Computed values

[HSE06] zinc silicate phase III, under +4.5% shear between [001] and [010]: mean distance to the nearest neighbour = 1.725 Å, shortest distance from O to its first shell of neighbours = 1.627 Å, longest distance from O to its first shell of neighbours = 1.634 Å